DFT results

Ti_In in InAl4P2As3 in I-4m2, no. 119 (1 in 5) was studied in MS0, where its total spin magnetic moment of the cell equals 1.001 μB and its largest single-site spin moment (m_max) equals 0.915 μB.
N_O (next to 2 Ti) in Ba3HfTi2O9 in Amm2, no. 38 (11.1% N) was studied in WC, where its total spin magnetic moment of the cell equals 1 μB and its largest single-site spin moment (m_max) equals 0.606 μB.
Zn substituting for Al in Mn2CoAl in F-43m (12.5% Zn) was studied in r²SCAN (remark: doubtful: the run may have ended in a false, metastable or unconverged electronic or spin state), where its total spin magnetic moment of the cell equals 63 μB and its largest single-site spin moment (m_max) equals 3.636 μB.
Within GGA-PBEsol, P substituting for Mg in wolframite-type MgMoO4 in P2/c (1 in 4) (remark: doubtful: the cell isn't fully relaxed) is found to have a total spin magnetic moment of the cell of 0.873 μB and a largest single-site spin moment (m_max) of 0.714 μB.
Within MGGAC, Vac_Zn⁰ in zinc metatitanate (ZnTiO3) in P-1, no. 2 (30-atom cell) is found to have a total spin magnetic moment of the cell of 2.001 μB and a largest single-site spin moment (m_max) of 0.727 μB.
H_i⁰ in NaAg2AlF6 in R-3, no. 148 (30-atom cell) was studied in GGA-PBEsol, where its total spin magnetic moment of the cell equals 0.998 μB and its largest single-site spin moment (m_max) equals 0.187 μB.
Vac_In⁰ (site 2 of 6) in In3GaSe2S2 in P3m1, no. 156 (48-atom cell) was studied in r2SCAN+D3(BJ) (remark: doubtful: the moment doesn't fit the electron count, so bands are partly filled on this k-mesh), where its total spin magnetic moment of the cell equals 0.783 μB and its largest single-site spin moment (m_max) equals 0.172 μB.
Within r2SCAN+D3(BJ)-ATM, Ti_Zr (site 1 of 2) in ZrPdAs in P63/mmc, no. 194 (1 in 16) (remark: doubtful: the moment doesn't fit the electron count, so bands are partly filled on this k-mesh) is found to have a total spin magnetic moment of the cell of 0.555 μB and a largest single-site spin moment (m_max) of 0.836 μB.
Ag_Au in MnPd9Au2 in P4/mmm, no. 123 (1 in 4) was studied in WC (remark: doubtful), where its total spin magnetic moment of the cell equals 9.992 μB.
Ge substituting for Mn in CuMn4GaSe8 in I-4m2 (1 in 8) was studied in HSE, where its total spin magnetic moment of the cell equals 27.68 μB and its largest single-site spin moment (m_max) equals 4.152 μB.
Within r²SCAN, Mn_Mo in ZrMoZn4 in F-43m, no. 216 (1 in 4) (remark: doubtful) is found to have a total spin magnetic moment of the cell of 3.869 μB.
Sn_Se in zincblende mercury(II) selenide in F-43m, no. 216 (12.5% Sn) was studied in r2SCAN+D3(BJ) (remark: doubtful), where its total spin magnetic moment of the cell equals 0.312 μB and its largest single-site spin moment (m_max) equals 0.060 μB.
Pt_Au in gold(III) phosphate (AuPO4) in C2/c, no. 15 (1 in 6) was studied in LDA, where its total spin magnetic moment of the cell equals 1 μB and its largest single-site spin moment (m_max) equals 0.503 μB.
Within GGA-PBEsol, H_i⁰ in H6Cu3NiO6Cl2 in R-3m, no. 166 (36-atom cell) (remark: doubtful: the cells may be in different spin or electronic states, so their differences needn't come from the stated change) is found to have a total spin magnetic moment of the cell of 6.207 μB.
Within r2SCAN+rVV10, Bi_As in Cu3As2O8 in P-1, no. 2 (1 in 4) (remark: not the ground state) is found to have a total spin magnetic moment of the cell of 6 μB and a largest single-site spin moment (m_max) of 0.736 μB.
Within r2SCAN+D3(BJ)-ATM, C_O (2-fold site) in Ba5V5O14 in P-3m1, no. 164 (1 in 14) is found to have a total spin magnetic moment of the cell of 5 μB and a largest single-site spin moment (m_max) of 1.692 μB.
Sn_Ge in ZnCr2GeO6 in R3, no. 146 (1 in 4) was studied in vdW-DF2, where its total spin magnetic moment of the cell equals 24 μB and its largest single-site spin moment (m_max) equals 2.807 μB.
Vac_N⁰ (site 1 of 3) in GaAlBN3 in Cmc21, no. 36 (24-atom cell) was studied in r2SCAN+D3(BJ)-ATM (remark: doubtful), where its total spin magnetic moment of the cell equals 0.500 μB and its largest single-site spin moment (m_max) equals 0.050 μB.
Li substituting for Si in SiO2 in I-42d (6.25% Li) was studied in optPBE-vdW, where its total spin magnetic moment of the cell equals 2.999 μB and its largest single-site spin moment (m_max) equals 0.512 μB.
Ir_Pt in TiMnPtAl in F-43m, no. 216 (1 in 8) was studied in GGA-PBEsol (remark: doubtful: the moment doesn't fit the electron count, so bands are partly filled on this k-mesh), where its total spin magnetic moment of the cell equals 0.778 μB and its largest single-site spin moment (m_max) equals 0.163 μB.
Cu_Co (site 3 of 4) in Ta3NbCo8 in P3m1, no. 156 (1 in 24) was studied in GGA-PBEsol (remark: doubtful), where its total spin magnetic moment of the cell equals 4.715 μB.
Within r²SCAN, Ir_Cu (site 1 of 2) in Cu3Nb2O8 in P-1, no. 2 (1 in 6) (remark: not the ground state) is found to have a total spin magnetic moment of the cell of 4 μB and a largest single-site spin moment (m_max) of 0.658 μB.
A neutral In vacancy (site 3 of 3) in In3Ga4AlN8 in R3m (48-atom cell) was studied in r2SCAN+D4, where its total spin magnetic moment of the cell equals 3 μB and its largest single-site spin moment (m_max) equals 0.626 μB.
Within rVV10, Bi substituting for Ge (5-fold site) in Fe2Ge3 in P-4c2 (1 in 24) is found to have a total spin magnetic moment of the cell of 0.999 μB and a largest single-site spin moment (m_max) of 0.385 μB.